Calculated properties

V2WSiGe5 [P1] by r²SCAN => mean separation ⟨d⟩ between germanium and its 10 closest neighbors 2.688 Å
ordered MnSi$_{1.5}$Ge$_{0.5}$ [Amm2] by GGA-PBEsol => mean separation ⟨d⟩ between germanium and its 10 closest neighbors 2.524 Å